Simulation summary

Task: estimate the r²SCAN+rVV10 result for Si$_{3}$N$_{4}$(10$\bar{1}$0) (β phase, clean surface + 1.5 adsorbed HBr per nm²) (1.32 nm² slab cell) (remark: a rebuilt layer, which a real surface needn't reach; from a provisional projection).
Answer: mean ICOHP of the intact back bonds to N before the modification (surface Si bonded to 1 Br of the added atoms) -9.75 eV and mean ICOHP of the intact back bonds to N after the modification (surface Si bonded to 1 Br of the added atoms) -8.05 eV